Computed values

W2VSe6 (space group C2/m) by optB88-vdW (remark: doubtful: it includes the strain energy of another functional's geometry) → heat of formation -0.52 eV per atom
Pb2Cd6Se7S (space group Cm) by MS0 (remark: doubtful: it includes the strain energy of another functional's geometry) → heat of formation -0.47 eV per atom
Pb3Au2Zn2P4 (lead gold zinc phosphide) (space group P-3m1) by r2SCAN → heat of formation -0.10 eV per atom
Hg2SnGeAs3P (space group P1) by r2SCAN → heat of formation -0.01 eV per atom
intermetallic Hg9Li (space group Pmmm) by HSE06 → heat of formation -0.08 eV per atom
CIN (space group R3m) by rVV10 → heat of formation 0.31 eV per atom [experimental value: formation enthalpy 39.71 kcal/mol (298 K)]
intermetallic Y2TiIr3 (space group P4/mmm) by PET-MAD-S 1.6 (machine-learned potential) → heat of formation -0.91 eV per atom
Fe10Si (iron silicide) (space group C2/m), ferromagnetic by PBEsol → heat of formation -0.13 eV per atom